Calculated properties

A copper-for-silicon substitution (CuSi) in 4H-carborundum [#186] (4H polytype, charge 0, spin 3/2, on the hexagonal site of Si, about C3v symmetry, nucleus: Cu with 4 C at 2.01 to 2.02 Å, part of the defect and with the most spin) was studied in PBEsol on HSE06 geometries (remark: transition-metal guests' couplings missed their lab check; much of the isotropic part may be the PAW potential's error; the orbital term is left out, and may be large), where its isotropic ⁶³Cu hyperfine coupling a equals -68.5 MHz.
The fluorine–selenium complex (F_i–Se_Si) in diamond cubic elemental silicon (charge +1, atom: Si with 3 Si at 2.35 to 2.36 Å and 1 Se at 2.41 Å, 2.4 Å from the defect) was studied in PBEsol ΔSCF on r²SCAN geometries (remark: such values missed their lab check; one k-point can split like atoms by about 0.3 eV; the frozen core may make Si's shifts 10 to 20% too large), where its core-level Si 2p binding-energy shift (relative to the perfect crystal) equals 0.77 eV.
Within CCSD(T)//ωB97X-D3(BJ), the loss of Cl⁻ from HOCl on gas-phase electron attachment to leave neutral OH (remark: not checked against measurements) is found to have a thermochemical threshold energy at 0 K of -1.22 eV.
Within r²SCAN+rVV10//rev-vdW-DF2, the reaction CH3N(CH2)NH2* → CH3N(CH)NH2* + H* on Co(0001) (remark: the same calculation in rev-vdW-DF2 missed its lab check) is found to have an activation barrier from the adsorbed reactant of 0.59 eV.
Within HSE06//r²SCAN+rVV10, the removal of one surface atom as H2O(g) on surface of amorphous HfO2, initially clean, with HBr adsorbed at an areal density of 5.0 nm⁻² (1.20 nm² supercell) (remark: not checked against measurements; a rebuilt layer, which a real surface needn't reach; an upper bound; one patch of a glass that a learned potential made) is found to have a removal energy (at the easiest site found, with any ligands taken from the surface) of 0.82 eV.
Within PBEsol, TiRe [#221] (remark: not checked against measurements) is found to have a product ρλ of resistivity and mean free path (constant mean free path) of 6.18 ×10⁻¹⁶ Ω m².
Within PBE0-D3(BJ)//ωB97X-D3(BJ), the dissociative (e, 2e) ionisation of an isolated In(allyl) molecule into a singly charged indium cation and neutral allyl (remark: not checked against measurements; a structure keeps a stray imaginary mode) is found to have a thermochemical threshold energy at 0 K of 7.67 eV.
Within r²SCAN on HSE06 geometries, the vacancy–vacancy complex (VSi–VO) in quartz (silicon(IV) oxide) [#154] (charge +1, spin 1/2, about C1 symmetry, nucleus: O with 2 Si at 1.58 to 1.62 Å, 2.39 Å from the atom with the most spin) (remark: this charge is never the stable one) is found to have a quadrupole coupling eQVzz/h of ¹⁷O of -4.58 MHz and a net spin on the atom (in its Voronoi cell) of 0.052 electrons.
Within r2SCAN, Cu [Fm-3m] (in uniaxial strain normal to (110), lateral lattice held) (remark: past the first instability in r2SCAN) is found to have a lowest phonon frequency (over a small supercell's wavevectors without the translations, negative if imaginary, at 15% tensile strain) of 0.29 THz, a lowest phonon frequency (over a small supercell's wavevectors without the translations, negative if imaginary, at 18% tensile strain) of -0.86 THz and a lowest phonon frequency (over a small supercell's wavevectors without the translations, negative if imaginary, at 27% tensile strain) of -1.18 THz.
the gas-phase dissociative ionization e⁻ + InH3(SMe2) → InH2(SMe2) + H⁺ + 2 e⁻ was studied in ωB97M-V//ωB97X-D3(BJ) (remark: not checked against measurements), where its thermochemical threshold energy at 0 K equals 16.60 eV.
Within r²SCAN-D4//ωB97X-D3(BJ), the gas-phase reaction e + GeHBr3 → GeBr3 + H⁺ + 2e (remark: not checked against measurements) is found to have a thermochemical threshold energy at 0 K of 16.59 eV.
*TaF5 + *AlCl2 → *TaF4 + *AlCl2F on Al-terminated Al3Ta(110) was studied in RPBE//rev-vdW-DF2 (remark: this method puts whole depositions too far uphill), where its reaction energy (each species adsorbed separately) equals -0.92 eV.
Within r2SCAN, an In atom (bonded to 5 O; 3.39 Å from the defect) at an O vacancy (charge 0; the missing O was bonded to 3 In; nearest metals In at 1.9 Å, In at 2.5 Å, In at 2.5 Å, In at 3.1 Å and In at 3.3 Å) in a-InZnO (In:Zn = 5:1) (remark: not checked against measurements; a learned potential made the glass; it may ionize in a larger cell; with the core hole its sign may differ) is found to have an initial-state In 1s binding-energy shift (relative to its element's mean in the defect-free film) of -0.35 eV and an initial-state In 1s binding-energy shift (relative to the same atom without the defect) of -0.04 eV.
Within HSE06-D3(BJ)//r²SCAN+rVV10, the reaction SiH4(g) → SiH3* + H* (dissociative adsorption; SiH3 goes to the P atom and H to the In atom) at two bonded surface atoms (bare In and bare P) on clean InP(110) surface (cell area 1.47 nm²) (remark: not checked against measurements) is found to have an adsorption energy before reaction (negative if bound) of -0.45 eV and a reaction energy (from the separated reactants to the product) of -0.89 eV.
Within rev-vdW-DF2, Al/Sc-terminated Al3Sc(111) with H in a subsurface interstitial position (hydrogen overlayer of 10.3 atoms/nm² (9 per cell), most loosely bound atom at its most stable interstitial site within a depth of 2.15 Å, others left adsorbed) is found to have a largest displacement of a host atom (in the cell, from all its H atoms together) of 0.22 Å and a strain energy of the host lattice (in the cell, from all its H atoms together) of 0.39 eV.
Within r2SCAN, an In atom (bonded to 7 O; to 6 O without the defect; 3.64 Å from the defect) at an O vacancy holding one H (charge +1; as H on metal; the missing O was bonded to 2 Ga and 1 Zn; nearest metals Ga at 1.7 Å, Zn at 1.8 Å, Ga at 2.1 Å, Zn at 3.6 Å and In at 3.6 Å) in melt-quenched amorphous InGaZnO4 (quench rate 3 K/ps) (remark: such values missed their lab check, which had only other elements; a learned potential made the glass; includes a lasting rearrangement of the glass) is found to have a quadrupole coupling C_Q of ¹¹⁵In of -79 MHz and a field-gradient asymmetry η of 0.79.
Within RPBE//r²SCAN+rVV10, the etch step *OH + *OH → *O + H2O(g) (H2O forming from OH and a neighbouring OH; once the site has reacted with 2 HCl) on wurtzite-type ZnO(10-10), clean surface (1.34 nm² supercell) (remark: not checked against measurements; a better way to the gas may need less) is found to have a desorption energy of the gaseous product of 0.87 eV.
Within HSE06 (relaxed in HSE06), interstitial O in amorphous Ga2O3 (at a site where it rests at charge 0 as a peroxide ion, with O bonded to Ga at 1.97 Å, Ga at 1.98 Å, and O bonded to Ga at 1.94 Å, Ga at 1.95 Å, Fermi level at the conduction band minimum, against ½O2) (remark: a learned potential made the glass; not checked against measurements, and a related check on crystals missed; one site in one model) is found to have a formation energy (charge 0) of 0.94 eV, a formation energy (charge -1) of -0.34 eV and a formation energy (charge -2) of -2.23 eV.
Within r²SCAN+rVV10, monoclinic (P21/c) ZrO2 with S on 6.25% of the anion sites (stress-free, Zr32O60S4 cell) (remark: not checked against measurements) is found to have a Hill bulk modulus of 176 GPa and a Hill shear modulus of 88 GPa.
Within rev-vdW-DF2, BH2 on the (110) surface of molybdenum precovered with 23.2 boron atoms per nm² (supercell area of 1.12 nm²) (remark: an adsorbed state may be short-lived) is found to have a shortest bond from adsorbate B to surface B of 1.69 Å and a longest B-H bond length within the adsorbate of 1.21 Å.
A Zn atom (neighbours O at 1.88, 1.99 and 2.38 Å; nearest metal Ga at 3.11 Å; 1.89 Å from the defect) with the most spin in its sphere at an O vacancy (charge +1; the missing O was bonded to 1 Ga and 3 Zn; nearest metals Zn at 1.9 Å, Zn at 2.0 Å, Zn at 2.1 Å, Ga at 2.1 Å and Ga at 3.2 Å) in amorphous Ga-Zn oxide (Ga:Zn = 1:1) was studied in HSE06 on r²SCAN geometries (remark: not checked against measurements; a learned potential made the glass; the isotropic part lacks core polarization; this form is never the stable one in HSE06), where its isotropic ⁶⁷Zn hyperfine coupling equals 372 MHz, its principal ⁶⁷Zn hyperfine value (smallest in size) equals 362 MHz, its principal ⁶⁷Zn hyperfine value (middle in size) equals 364 MHz and its principal ⁶⁷Zn hyperfine value (largest in size) equals 389 MHz.
Within r²SCAN with semicore states, an O atom (bonded to 2 In and 1 Ga at 1.82 to 2.13 Å) in amorphous In-Ga-Zn oxide (In:Ga:Zn = 2:1:1) (defect-free, quenched sample 3) (remark: such values missed their lab check; a learned potential made the glass) is found to have a quadrupole coupling C_Q of ¹⁷O of 6.17 MHz.
NaAlSi [#129] (r2SCAN-optimized geometry) was studied in HSE06 + Boltzmann transport with a constant mean free path (remark: the same calculation in r2SCAN missed its lab check; a component's sign depends on the scattering that is assumed; so anisotropic that a polycrystal's value can lie far from the mean), where its ordinary weak-field Hall coefficient at 295 K (negative if electron-like) (field along a) equals 302 ×10⁻¹⁰ m³/C, its ordinary weak-field Hall coefficient at 295 K (negative if electron-like) (field along c) equals -7.27 ×10⁻¹⁰ m³/C and its ordinary weak-field Hall coefficient at 295 K (negative if electron-like) (averaged over directions) equals 199 ×10⁻¹⁰ m³/C.
oxygen vacancy near the a-HfO2/a-SiO2 interface (0.8 Å into the amorphous SiO2 from interface 1, total charge +1, reaction: H in the O vacancy → the vacancy + H on a nearby anion) was studied in r2SCAN (remark: one path at one site in one model; only H's modes are counted; not checked against measurements), where its zero-point correction to the forward barrier (with hydrogen) equals -0.100 eV, its zero-point correction to the forward barrier (with deuterium) equals -0.071 eV, its zero-point correction to the reverse barrier (with hydrogen) equals -0.157 eV, its zero-point correction to the reverse barrier (with deuterium) equals -0.111 eV, its zero-point correction to the reaction energy (with hydrogen) equals 0.057 eV and its zero-point correction to the reaction energy (with deuterium) equals 0.040 eV.
Within HSE06 ΔSCF on r²SCAN+rVV10 geometries, a surface Si atom (bonded to Si and Ge, and to 2 F of the adsorbate; 0.6 Å below the adsorbate-free surface's top heavy atom) beside reacted ClF3 (split into Cl (on Si) and 3 × F (on Si)) on (100)-oriented Si0.5Ge0.5 in the 2×1 dimer reconstruction with one chemisorbed H at every dimer atom (adsorbed at an areal density of 0.82/nm²) (remark: one random arrangement of the alloy; other products may be lower) is found to have a core-level Si 2p3/2 binding energy (from the vacuum level of the adsorbate-free surface, calibrated to one measured line) of 106.16 eV and a core-level Si 2p3/2 binding-energy shift (relative to the substrate's own line) of 2.16 eV.
wurtzite-structure ZnO with 8.33% of its cation sites occupied by Ca (zero stress, one Zn44Ca4O48 special quasirandom structure (SQS), single-domain) was studied in HSE06 (remark: not checked against measurements), where its piezoelectric constant e33 equals 1.31 C/m², its piezoelectric constant e31 equals -0.57 C/m², its piezoelectric constant e15 equals -0.41 C/m² and its piezoelectric constant e31,f of a clamped film equals -1.29 C/m².
Off-center substitutional N at the Si site in Hf2Si (dihafnium silicide) [#140] was studied in PBEsol (remark: not checked against measurements), where its formation energy relative to that of N's most stable site (extreme Hf-rich limit, where a native defect costs no energy) equals 0.00 eV, its formation energy relative to that of N's most stable site (extreme Si-rich limit, where a native defect costs no energy) equals 3.66 eV and its formation energy relative to that of N's most stable site (chemical potentials midway between their two extremes) equals 1.64 eV.
a free pair of neutral helium and sodium atoms (stationary He atom bombarded by Na at the stated lab energy, classical treatment, repulsive wall only, lowest state found) was studied in scalar-relativistic r²SCAN (remark: not checked against measurements), where its nuclear stopping cross section (at 674 eV) equals 166 eV Å², its nuclear stopping cross section (at 2023 eV) equals 182 eV Å², its nuclear stopping cross section (at 6744 eV) equals 189 eV Å² and its nuclear stopping cross section (at 20231 eV) equals 160 eV Å².
the gas-phase dissociative ionization e⁻ + NiOF → NiF⁺ + O + 2 e⁻ was studied in ωB97M-V//ωB97X-D3(BJ) (remark: not checked against measurements; unsure, as CCSD(T) disagrees), where its thermochemical threshold energy at 0 K equals 12.89 eV.
Within rev-vdW-DF2, the splitting of Mo(PF3)6* into Mo(PF3)5* and PF3* on the tetragonal MoSi2(112) surface with silicon as the outermost layer (remark: this method puts whole depositions too far uphill) is found to have a reaction energy (each species adsorbed separately) of -0.23 eV.
Ti at the Al site of the metastable Σ5 (310)[001] symmetric tilt boundary in θ-phase CuAl2 (segregation site: most compressed Al, boundary area per solute atom = 0.91 nm²) was studied in r2SCAN (remark: not checked against measurements), where its segregation energy from a substitutional site in bulk CuAl2 (negative if bound) equals 0.28 eV.
The reaction MoCl5 → MoCl4* + Cl* at a full inhibitor layer of 1,2,4-triazole (bound by triazole → C2H3N3*; 2.7 per nm²) on bare (110) face of tungsten (surface cell area 1.48 nm²) was studied in r²SCAN+rVV10 (remark: an unconfirmed saddle; the inhibitors move aside, over an unknown barrier), where its Bader charge of the reacting Mo atom at the transition state equals 1.18 e and its Bader charge of the reacting Cl atom at the transition state equals -0.62 e.